{"compound": "Zn2HfSnO6", "space_group": "R3, no. 146", "system": "ε_[11-20] = +0.5%, uniaxial", "method": "PBEsol", "average lateral strain [%]": -0.167}